Simulation summary

1. gaseous CoBr: PBE0-D3(BJ) Co-Br bond length (central atom to ligand) 2.208 angstrom, q_IAO of the central Co 0.54 e, net Bader charge on the Co center 0.53 e
2. gaseous CoBr3: PBE0-D3(BJ) Co-Br bond length (central atom to ligand) 2.223 angstrom, q_IAO of the central Co 1.24 e, net Bader charge on the Co center 1.17 e